Calculated properties

[r2SCAN] MgTaNi4 [F-43m]: volume = 12.5 Å³ per atom
[r2SCAN] monoclinic NpAgNa2Se4 [P2/m, No. 10]: site moments (Ag) = -0.18 μB, site moments (Np) = 3.02 μB
[r2SCAN+rVV10 shifted to the HSE06 gap] Rb2TaSCl5 [I4mm]: onset of direct absorption at 1 per μm = 3.85 eV, calculated onset above band gap = 0.55 eV, onset of direct absorption at 10 per μm = 3.93 eV, direct absorption at 589 nm = 0.00 per μm, efficiency of an ideal solar cell 0.5 μm thick by direct absorption = 0.5 %
[r2SCAN] Nb3Mo2Fe [Cmmm]: mean Bader charge (Nb) = 0.63 e, mean Bader charge (Mo) = -0.62 e, mean Bader charge (Fe) = -0.64 e
[r2SCAN] monoclinic Ag2SbPS4 [Cm, No. 8], 121Sb Mössbauer spectroscopy: isomer shift against InSb (Sb) = -5.67 mm/s, quadrupole coupling (Sb) = 9.83 mm/s, field gradient Vzz (Sb) = -22.4 ×10²¹ V/m², field gradient's asymmetry (Sb) = 0.14
[r2SCAN+U] triclinic CrPO4F [P-1, No. 2]: energy above hull = 45 meV/atom, density = 3.41 g/cm³
[r2SCAN] trigonal Zn3Ti2Hf [P-3m1, No. 164]: mean Bader basin volume (Hf) = 16.1 Å³, mean Bader basin volume (Ti) = 12.4 Å³, mean Bader basin volume (Zn) = 18.5 Å³
[r2SCAN] orthorhombic Ir3Nb12Ta [Pmmm, No. 47]: resistivity times mean free path along worst axis = 24.5 ×10⁻¹⁶ Ω m²
[r2SCAN] cubic U3PbTl4O12 [Im-3m, No. 229]: electrons per atom (filled shells, Pb 6p) = 0.9, band centre from the valence band top (filled shells, Pb 6p) = -3.80 eV, electrons per atom (filled shells, U 6d) = 1.8, band centre from the valence band top (filled shells, U 6d) = -3.78 eV, electrons per atom (filled shells, U 5f) = 2.5, band centre from the valence band top (filled shells, U 5f) = -2.16 eV
[r2SCAN] tetragonal LiNH2: mean Bader basin volume (Li) = 3.2 Å³, mean Bader basin volume (N) = 19.6 Å³, mean Bader basin volume (H) = 4.2 Å³
[r2SCAN] rhombohedral Sr7HfB6O18 [R-3, No. 148]: hole mass (in the ab plane) = 11 m_e, hole mass (along c) = 5.5 m_e
[r2SCAN+rVV10 shifted to the HSE06 gap] tetragonal OsCs2BrCl5 [I4mm, No. 107]: calculated onset above band gap = 0.18 eV, onset of direct absorption at 10 per μm = 1.74 eV, direct absorption at 589 nm = 0.068 per μm, efficiency of an ideal solar cell 0.5 μm thick by direct absorption = 14.5 %